Calculated properties

| Compound | Symmetry | Case | Functional | Lowest ω_opt(Γ) (< 0 if imaginary) [1/cm] |
|---|---|---|---|---|
| B2 ruthenium monoaluminide | Pm-3m | +3% biaxial strain in the (001) plane, other dimensions held | PBEsol | 282.6 |